Simulation summary

* AlP/In0.0625Al0.375Ga0.5625As0.1875P0.8125 on AlP0.75Sb0.25(001): HSE06 + SOC conduction band offset (second layer relative to the first layer) 0.401 eV, valence band offset (first layer relative to the second layer) -0.448 eV, calculated bandgap of the first layer 1.908 eV, calculated bandgap of the second layer 1.861 eV
* Ir (111) [Fm-3m] on top of AlPO₄ (10-10) [P3₁21]: r²SCAN+rVV10 with HSE06 band edges (remark: this method failed a lab check: a barrier's change between two metals on one substrate) Schottky barrier to the conduction band 2.16 eV, Schottky barrier to the valence band 5.69 eV
* MgSb₂O₆ (100) [P4₂/mnm]/GeTe (100) [Fm-3m] junction: r²SCAN+rVV10 with HSE06 band edges valence band offset (film relative to the substrate) -3.70 eV, conduction band offset (film relative to the substrate) -0.71 eV
* Im-3m Mo(110) on Pn-3m Cu2O(110): r²SCAN+rVV10 with HSE06 band edges (remark: this method failed a lab check: a barrier's change between two metals on one substrate) Schottky barrier to the conduction band 0.91 eV, Schottky barrier to the valence band 1.04 eV
* HfRh on a ZnO (000-1) substrate: DFT-r2SCAN energy per unit interface area -3.25 J m⁻²
* PbS (100) [Fm-3m]/TeO₃ (10-11) [R-3c] junction: r²SCAN+rVV10 with HSE06 band edges valence band offset (film relative to the substrate) 3.53 eV
* F-43m CdSe(110) on I4/mmm KAgO(101): r²SCAN+rVV10 interfacial work of separation 0.57 J m⁻², shortest interatomic distance across the interface 2.20 Å, interface dipole (ID) 2.36 eV
* epitaxial SrZrO3 on Ge(001), with 0 added O atoms: r²SCAN+rVV10 (remark: not checked against measurements) film electronic permittivity (out-of-plane) 4.34
* a-Si₀.₈Ge₀.₂O₁.₇₁N₀.₁₉/4H-SiC: r²SCAN with hybrid band edges (remark: a learned potential made the glass; this method failed a lab check: barrier for electrons) conduction band offset (barrier for electrons) 1.833 eV
* V₂C on an InGaAs₂ (001) substrate: r²SCAN with HSE06 band edges (remark: this method failed its lab check) Schottky barrier to the conduction band -0.17 eV, Schottky barrier to the valence band 0.69 eV
* Ca₄Bi₂O (001) [I4/mmm]/Mg₂NF (001) [I4₁/amd]: r²SCAN+rVV10 interfacial work of separation 0.65 J m⁻², shortest interatomic distance across the interface 2.47 Å, interface dipole (ID) 1.08 eV
* In (101)/B-ended aluminium diboride-structured TiB₂ (0001) interface: r²SCAN+rVV10 interfacial work of separation 2.30 J m⁻², metal–substrate work of adhesion Wa (not exceeding 2σ_metal) 1.03 J m⁻², Young's contact angle 0 °, interface spacing 2.21 Å